r²SCAN+rVV10 run on OH-terminated α-cristobalite SiO2(101) with 4.9 single Si-OH groups per nm², gain peak (mostly the C-C stretch of CH bonded to two C and Hf; the higher in wavenumber of 2 such) in the infrared difference spectrum (after less before, reacting groups only, field normal to the surface, 20 cm-1 line width) of the step O-H* + HfCp2Cl2 → O-Hf(C5H5)2Cl* + HCl, cell area 1.6 nm² (remark: such values missed their lab check in r2SCAN+rVV10; the product may have lower forms) finished: harmonic frequency ω = 1394 cm-1